{"formula": "CuAg3Cd2Si2Te8", "sg": "No. 5", "xc": "PBEsol", "mixing enthalpy with respect to I-42m Cu2CdSiTe4 and I-42m Ag2CdSiTe4 [meV atom⁻¹]": 2.367}
{"formula": "CuAgCdSiTe4", "sg": "C2", "xc": "PBEsol", "mixing enthalpy with respect to I-42m Cu2CdSiTe4 and I-42m Ag2CdSiTe4 [meV atom⁻¹]": -0.394}
{"formula": "Cu3AgCd2Si2Te8", "sg": "No. 5", "xc": "HSE06", "mixing enthalpy with respect to I-42m Cu2CdSiTe4 and I-42m Ag2CdSiTe4 [meV atom⁻¹]": 3.751}